Calculated properties

## ditantalum silicide in #140, isolated 1.03 nm thick (100) slab, 10 atomic layers thick, Si-terminated top and bottom, current in the [001] direction at 300 K, site-projected within atomic spheres
DFT-r2SCAN results
fraction of the ballistic conductance carried by layer 1 from the top (Si): 3.5 %
fraction of the ballistic conductance carried by layer 2 from the top (Ta): 16.1 %
fraction of the ballistic conductance carried by layer 3 from the top (Ta): 15.1 %
fraction of the ballistic conductance carried by layer 4 from the top (Si): 1.4 %
fraction of the ballistic conductance carried by layer 5 from the top (Ta): 13.9 %